Calculated properties

| formula | space group | system | functional | remark | ⟨σ∥⟩ (tension positive) [GPa] |
|---|---|---|---|---|---|
| HfO4W | Pc, #7 | -1.5% biaxial strain in the (100) plane | MACE-MPA-0 (machine-learned potential) | - | -4.748 |
| Cu6S5Se | Cm, #8 | -2.4% biaxial strain in the (010) plane, other dimensions held | DFT-PBEsol | doubtful | -5.529 |
| CdCu2HfO4 | C2/m, #12 | +3% biaxial strain in the (001) plane | DFT-PBE | - | 5.998 |
| AlGaIn2O6 | R3, #146 | +2.4% biaxial strain in the (0001) plane, other dimensions held | DFT-PBE | - | 9.958 |